* non-crystalline In–Ga–Zn oxide with [In]:[Ga]:[Zn] = 4:2:3, O atom (bonded to 4 In; 3.84 Å from the defect) at interstitial H (charge -1; as a hydroxyl; nearest metals Zn at 2.4 Å, In at 2.6 Å, In at 2.6 Å, In at 3.0 Å and In at 3.0 Å): r2SCAN (remark: such values missed their lab check; a learned potential made the glass; it may ionize in a larger cell; metals trap two of the electrons, and in HSE06 such forms are almost never as stable as charge +1; includes a lasting rearrangement of the glass) ¹⁷O C_Q 2.57 MHz, electric-field-gradient (EFG) asymmetry η 0.43
* H atom elimination from SiH3(NSi2H6) upon gas-phase electron capture to leave the SiH2(NSi2H6)⁻ anion: ωB97M-V//ωB97X-D3(BJ) (remark: not checked against measurements) reaction threshold energy from thermochemistry at 0 K 2.09 eV
* (101) face of low cristobalite (SiO2) bearing 4.9 F atoms per nm², etch step (*O)SiF3 + CF2(g) → SiF3-CF2-*O (CF2 inserting into the Si-O back bond; once the site has reacted with 2 HF), 1.63 nm² cell: r²SCAN+rVV10 (remark: this method missed its lab check on barriers) activation barrier relative to the adsorbed reactants 0.80 eV, transition-state energy minus the sum of the isolated reactant energies 0.29 eV, backward activation energy E_a,b 1.30 eV
* gaseous AlCl(NMe2), name: chloro(dimethylamido)aluminium: binary-encounter-Bethe (BEB) theory on Hartree-Fock orbitals with an ωB97M-V threshold (remark: not checked against measurements) total electron-impact ionization cross section at 50 eV 13.2 Å², total electron-impact ionization cross section at 70 eV 13.7 Å², total electron-impact ionization cross section at 100 eV 13.2 Å², total electron-impact ionization cross section at 200 eV 10.2 Å², total electron-impact ionization cross section at 500 eV 5.89 Å², total electron-impact ionization cross section at 1000 eV 3.54 Å²
* Rh adatom on a free-standing h-BN monolayer with a 21.8° 5-7 grain boundary with B-B bonds: HSE06+rVV10 on r²SCAN+rVV10 geometries (remark: the same calculation in r2SCAN+rVV10 missed its lab check) adsorption energy at the most stable site, relative to the isolated atom (positive = bound) 2.00 eV, transition-state energy for penetration relative to the free atom 1.45 eV, ΔE at the most stable site, relative to an adatom on the defect-free sheet -1.05 eV, energy difference between the penetration transition state and an adatom on the pristine sheet, positive if the transition state is higher 2.40 eV
* elementary step CH3CH2C* → CH3CHC* + H* at the N/Ti-terminated (100) surface of TiN: rev-vdW-DF2 C–H distance in the transition state, breaking bond 1.88 Å, transition-state imaginary-mode wavenumber with immobile slab atoms, sign dropped 182 cm-1, net Bader charge of the adsorbate at the transition state -0.47 e, ΔE_ZPE‡ for the forward reaction -0.14 eV
* a-HfO2 (6.7 OH/nm²), reaction OH* + BuPO3H2 → O2P(OH)Bu* + H2O (BuPO3H2 = butylphosphonic acid), 1.19 nm² cell, gas at 10 Pa: transition-state theory on r²SCAN+rVV10 (remark: this method missed its lab check on sticking probabilities; a higher saddle may lie on the way; a lower path may exist; one patch of a glass that a learned potential made; with estimated vibrations) lg(r_net / s⁻¹) per site, competing pathways excluded, T = 150 °C 4.3, lg(r_net / s⁻¹) per site, competing pathways excluded, T = 250 °C 4.3, lg(r_net / s⁻¹) per site, competing pathways excluded, T = 350 °C 4.3, lg(r_net / s⁻¹) per site, competing pathways excluded, T = 450 °C 4.2
* InGaZnO4 with an amorphous structure, Zn atom (bonded to 4 O; 3.61 Å from the defect) at an O vacancy holding one H (charge -1; as H on metal; the missing O was bonded to 2 Ga and 1 Zn; nearest metals Ga at 1.6 Å, Zn at 1.6 Å, Ga at 1.9 Å, Zn at 3.6 Å and Ga at 3.8 Å): HSE06 on r²SCAN geometries (remark: such values missed their lab check; a learned potential made the glass; metals trap two of the electrons, and in HSE06 such forms are almost never as stable as charge +1; includes a lasting rearrangement of the glass) ⁶⁷Zn quadrupolar coupling constant C_Q 17.6 MHz
* perovskite CaTiO3:Y,Al (2 Y_Ca + 2 Al_Ti per 8 f.u.), one quasi-random cell, stress-free, space group P1, pseudocubic axes a ≤ b ≤ c: PBEsol (remark: not checked against measurements) a-axis length 3.767 Å, unit cell parameter b 3.785 Å, c-axis lattice constant 3.786 Å, V/f.u. 53.97 Å^3
* loss of one H atom from adsorbed CH3CH2CH2C to the Ir(111) surface, leaving CH3CH2CHC* and H*: rev-vdW-DF2 C–H distance in the transition state, breaking bond 1.55 Å, transition-state imaginary-mode wavenumber with immobile slab atoms, sign dropped 664 cm-1, net Bader charge of the adsorbate at the transition state -0.18 e, ΔE_ZPE‡ for the forward reaction -0.15 eV
* a single Rh adatom at a close-packed step of Ta(110): PBEsol (remark: the same calculation in r2SCAN+rVV10 missed its lab check on metal adatoms) step-foot adsorption energy, E_ads = E(slab+atom) − E(slab) − E(atom) -7.931 eV
* an O vacancy near the interface of amorphous HfO2 on amorphous InGa3Zn2O8, 1.0 Å into the amorphous HfO2 from interface 1, total charge 0, reaction: the O vacancy + H2 → 2 H on its cations: HSE06 (remark: one path at one site in one model; the H2 is bound to the site; an end point may not be fully relaxed; the path dips below its end; not checked against measurements) E_FS relative to neutral site + H2(g) -1.40 eV
* neutral Ar atom interacting with a neutral Y atom in vacuum, lowest electronic state found, relative to the separate atoms: scalar-relativistic ωB97M-V (remark: not checked against measurements) interaction energy ΔE_int at 1.2 Å 66.06 eV, interaction energy ΔE_int at 1.3 Å 46.04 eV, interaction energy ΔE_int at 1.4 Å 32.41 eV, interaction energy ΔE_int at 1.5 Å 22.92 eV, interaction energy ΔE_int at 1.6 Å 16.20 eV, interaction energy ΔE_int at 1.8 Å 8.020 eV
* AlMe2(OiPr) adsorbed on bare Ti(0001), coverage 0.84 per nm², intact: r²SCAN+rVV10 (remark: the slab's magnetism is unchecked; the slab's magnetism is probably much exaggerated; at best metastable, as a reacted form is lower in r2SCAN+rVV10; some Bader basins are ill defined) total Bader charge summed over the adsorbate atoms, net of nuclear charge -1.65 e
* β-Si3N4(0001) with 6.0 NH2 and 6.0 NH per nm², reaction N-SiH(NMe2)2* + NH3 → N-SiH(NH2)(NMe2)* + HNMe2 (co-reactant's ligand exchange; following N-H* + SiH(NMe2)3 → N-SiH(NMe2)2* + HNMe2; the grafted Si is bonded to one NH of the surface), 1.50 nm² cell: r²SCAN+rVV10 zero-point vibrational energy (ZPVE) correction to the barrier height, measured from the adsorbed state -0.06 eV, difference in zero-point energy between the transition state and the separated reactants 0.01 eV, ΔE_ZPE of adsorption, prior to reaction 0.07 eV, change in the reaction energy on including ZPE, for separated reactants going to separated products 0.06 eV
* gaseous TaOBr2⁻, singlet, anion of: dibromooxotantalum: ωB97X-D3(BJ) vibrational zero-point energy 0.111 eV
* the reaction MoOI2* → MoI2* + O* on Mo(111): harmonic transition-state theory on optB88-vdW//rev-vdW-DF2 (remark: the same calculation in rev-vdW-DF2 missed its lab check on barriers) log10 of the reverse rate constant in s⁻¹ at 300 °C, per site at unit coverages 7.8
* Ni2ScAl in Fm-3m: r²SCAN + SOC (remark: not checked against measurements) resistivity–mean free path product, constant-λ approximation 9.04 ×10⁻¹⁶ Ω m²
* gas-phase dissociative electron attachment e⁻ + InH2(NMe3) → InH(NMe3) + H⁻: CCSD(T)//ωB97X-D3(BJ) (remark: not checked against measurements) reaction threshold energy from thermochemistry at 0 K 0.92 eV
* hydroxylated α-Al2O3(0001), with 15.3 bridging OH per nm², band of the C-H stretch of CH3 bonded to O (one mode per cell) at the reacting site after the step O-H* + Hf(MeCp)2Me(OMe) → O-Hf(MeCp)2(OMe)* + CH4, 1.4 nm² cell: rev-vdW-DF2 (remark: not checked against measurements; the product may have lower forms) IR intensity per cell with the field normal to the surface 12 km/mol
* bare RuAl (110) substrate, F atom (in F5Mo; bonded to Mo) of reacted MoF6 (split into F5Mo (on Al and Ru) and F (on Al and Ru)), coverage 1.00 per nm²: RPBE ΔSCF on r²SCAN+rVV10 geometries (remark: not checked against measurements; other products may be lower) F 1s XPS chemical shift referenced to F bonded to Mo in the free MoF6 molecule after addition of the adsorbate-free surface's work function -4.08 eV
* surface reaction SiH2N(CH3)2(a) → SiHN(CH3)2(a) + H(a) on the Si termination of hexagonal MoSi2(10-11): rev-vdW-DF2 (remark: this method missed its lab check; the surface itself rearranges) energy barrier for the surface reaction from the adsorbed initial state 0.04 eV
* Mg and Hf co-doped wurtzite Al0.67Sc0.33N (8.33% and 8.33% of cation sites, respectively), stress-free, one quasi-random Al24Sc16Hf4Mg4N48 cell, lowest unconstrained path found for polarization reversal in 48 formula units: r²SCAN+rVV10 saddle-point volume per cation site 23.03 Å^3, c/a ratio at the transition state 1.266, calculated bandgap (at the transition state) 1.6 eV
* non-crystalline In–Ga–Zn oxide with [In]:[Ga]:[Zn] = 4:1:1, O atom (neighbours Ga at 2.05 Å (which has 5 O), In at 2.11 Å (5 O), In at 2.24 Å (6 O), In at 2.29 Å (6 O)), defect-free, quenched sample 1: r2SCAN (remark: not checked against measurements; a learned potential made the glass) O 1s binding energy shift without final-state effects, relative to the O average in the defect-free film 0.21 eV
* non-crystalline In–Ga–Zn oxide with [In]:[Ga]:[Zn] = 2:2:1, O atom (bonded to 1 In and 2 Ga; 2.51 Å from the defect) at interstitial H (charge -1; as H on metal; nearest metals In at 1.8 Å, Ga at 2.7 Å, In at 2.9 Å, Ga at 3.3 Å and Ga at 3.7 Å): r2SCAN (remark: not checked against measurements; a learned potential made the glass; usually not the lowest form at this charge; includes a lasting rearrangement of the glass; without the cell's charged background, about 0.2 eV higher per unit of positive charge; with the core hole its sign may differ) O 1s binding energy shift without final-state effects, relative to the O average in the defect-free film 0.27 eV, initial-state O 1s core-level shift (CLS) from the same atom's binding energy in the pristine structure -0.08 eV
* O vacancy occupied by a single H atom in amorphous In-Ga-Zn-O (In:Ga:Zn = 1:1:4), charge -1, with H bonded to Ga at 1.65 Å, Zn at 1.72 Å, and 2.79 Å from the nearest O: r2SCAN (remark: a learned potential made the glass; this method's wavenumbers just missed their lab check) largest harmonic wavenumber of the hydrogen vibrations 1683 cm-1, H Bader charge -0.45 e
* initially bare MgO(100), after adsorbing 2.8 HF per nm², 1.41 nm² cell: r²SCAN+rVV10 (remark: a rebuilt layer, which a real surface needn't reach) ⟨q_Bader⟩ before modification, lifted surface O bonded to 1 added H -1.74 e, post-modification mean Bader charge, lifted surface O bonded to 1 added H -1.42 e, ⟨d(O–Mg)⟩ before modification (unbroken back bonds, lifted surface O bound to 1 added H) 2.098 Å, avg. O–Mg backbond length, post-modification (intact bonds only, raised surface O with 1 added H attached) 1.970 Å
* a-SiCN:H with 21 at.% H (modeled as Si46N32C26H28), reaction Si-N + H2O → Si-OH + H-N of one molecule with one Si-N bond, at one 1.84 Å bond picked for a low transition state, with the attacked Si bonded to 1 N and 3 C, and the leaving N to 3 Si at angles of 84° and 132° to the bond, with the molecule beside it, before it reacts: r²SCAN+rVV10 (remark: the glass is a bond-switching model) net Bader charge of the silicon atom under attack 2.76 e, Bader charge on the leaving N atom -2.21 e, partial charge (Bader) on the molecule's O -1.27 e, atoms-in-molecules (AIM) net charge of the transferred hydrogen 0.63 e
* Ru(0001) slab with an ordered (2×2) overlayer of O adatoms in threefold hcp positions (¼ monolayer), Pt atom (in C9H15Pt; bonded to 8 C) of the adsorbed product of the step Pt(MeCp)Me3 → C9H15Pt* + H* (Pt(MeCp)Me3 dissociates at a C-H bond of the ring's methyl), coverage 0.99 per nm²: r²SCAN on r²SCAN+rVV10 geometries (remark: the product may have lower forms) ground-state Bader charge of Pt 0.48 e, Bader charge of Pt with the core hole (hole charge included) 0.45 e, gain in QTAIM electron population of the adsorbate due to the core hole (exaggerates the charge transfer) 0.75
* bare monoclinic ZrO2(-111), surface Zr atom (bonded to H and 6 O; 0.8 Å below the adsorbate-free surface's top heavy atom) beside reacted SiH4 (split into SiH3 (on O) and H (on Zr)), coverage 0.75 per nm²: r²SCAN on r²SCAN+rVV10 geometries (remark: other products may be lower) ground-state Bader charge of Zr 2.55 e, Bader charge of Zr with the core hole (hole charge included) 2.55 e
* perovskite KNbO3, (001) film at 0% biaxial strain, space group R3m: PBEsol (remark: not checked against measurements) E(strained) − E(stress-free) 0.0 meV per formula unit, average in-plane normal stress (positive in tension) 0.0 GPa
* gas-phase reaction SiMe2(OH)2 → SiMe2(OH) + OH: a collision-limit estimate on ωB97M-V//PBE0-D3(BJ) (remark: not checked against measurements) log10 of the upper-bound first-order rate constant (s⁻¹) in the high-pressure limit at 200 °C -43.6, log10 of the upper-bound first-order rate constant (s⁻¹) in the high-pressure limit at 300 °C -32.7, log10 of the upper-bound first-order rate constant (s⁻¹) in the high-pressure limit at 400 °C -25.1